Simulation summary

a-SiO2 with a surface OH coverage of 4.1 per nm², reaction [C6H5O]* + MoO2Cl2 → Cl* + [C6H5O]MoO2Cl at a full inhibitor layer of phenol (bound by phenol + OH* → C6H5O* + H2O; 4.1 per nm²), less one molecule per cell,, supercell area of 1.45 nm² | r²SCAN+rVV10 (remark: one patch of a glass that a learned potential made; the slab has a lower form) | Bader charge of the reacting Si atom at the transition state: 3.31 e | Bader charge of the reacting O atom at the transition state: -1.36 e | Bader charge of the reacting Mo atom at the transition state: 2.50 e | Bader charge of the reacting Cl atom at the transition state: -0.65 e